First-principles data

We ran DFT (r2SCAN) on Ti4NiPd (space group P4/mmm, No. 123) and found that its field gradient Vzz (Ni) is -2.31 ×10²¹ V/m², its field gradient's asymmetry (Ni) is 0.00, its quadrupole coupling size (Ni) is 9.03 MHz, its highest NQR line (Ni) is 4.52 MHz, its field gradient Vzz (Pd) is -5.38 ×10²¹ V/m² and its field gradient's asymmetry (Pd) is 0.00.

When Ti4GeSb2 (space group I4/mcm, No. 140) is calculated with DFT (r2SCAN), the nearest neighbours (Ge–Ge) is 2.49 Å, the nearest neighbours (Ti–Ge) is 2.64 Å and the nearest neighbours (Ti–Sb) is 2.80 Å.

When C12H9F3N2Si (space group P-1, No. 2) is calculated with r²SCAN+rVV10, the volume is 10 Å³ per atom.

We ran r²SCAN+rVV10 on Cs3Ce2PuSe6 (space group C2/m, No. 12) and found that its other spins edge below the valence band top is 1.60 eV and its other spins edge above the conduction band bottom is 0.60 eV.